Calculated properties

Li2Mg4Si2Te in P-3m1, carriers: holes, per-atom: 0.1 | r²SCAN | superconducting temperature with 0.1 holes per atom in r2SCAN 0.0 K | superconducting temperature by anisotropic theory with 0.1 holes per atom in r2SCAN 0.0 K | electron-phonon coupling λ with 0.1 holes per atom in r2SCAN 0.25 | logarithmic mean energy of the phonons that couple with 0.1 holes per atom in r2SCAN 21.7 meV
K3TeSe2Cl in Amm2 | r²SCAN+rVV10 | calculated band gap 1.0 eV
LaB3O6 in R3 | HSE06 | net magnetic moment 0.0 μB/atom
NaPt2Si2 in I4/mmm | r²SCAN | density 9.29 g/cm³ | cohesive energy 5.00 eV/atom | states at Fermi level 0.441 per eV per atom
Ni14Mg15O32 in R32 | r²SCAN+U | density 4.90 g/cm³ | energy above competing phases 40 meV/atom
SnYKS4 in P2_1/c | HSEsol | calculated band gap 2.0 eV
Sb2O3F3 in R32 | r²SCAN+rVV10 | density 4.81 g/cm³ | energy above competing phases 239 meV/atom | cohesive energy 3.84 eV/atom | states at Fermi level 0.24 per eV per atom
In2ZnAs2I2 in Pmn2_1 | r²SCAN+rVV10 | shear modulus 14 GPa | Young's modulus 35 GPa
SbTe5 in R-3m | rev-vdW-DF2 | density 6.57 g/cm³ | energy above competing phases 70 meV/atom | states at Fermi level 0.68 per eV per atom
RhZrY in Pnma | PBEsol | net magnetic moment 0.0 μB/atom
Ti2Dy2O7 in P2_1 | r²SCAN | density 6.90 g/cm³ | energy above competing phases -21 meV/atom; vs expt.: Ti2Dy2O7 (Fd-3m): density = 6870 kg/m³
FeKS2 in C2/c, (111) facet | r²SCAN | surface energy 0.4 J/m2